ZnPS3 (P-1), sheet, 2 layers
functional: HSE06+D3
mean distance to the closest neighbouring atom: 2.070 Å
height difference Δz between the highest and lowest atoms: 10.92 Å
average spacing between adjacent layers: 6.788 Å